We ran optPBE-vdW on W2Ru3Ni (space group Cm) (-1.2% biaxial strain in the (100) plane) and found that its mean atomic volume is 14.2 Å3/atom.